Simulation summary

Formula  Symmetry  System  Functional  Substitution energy [eV]
KSr$_2$Nb$_3$O$_9$  P$\bar{3}$m1  Ba dopant on a Sr site, on 1 of 4 sublattice sites  PET-OMat-S (machine-learned potential)  0.06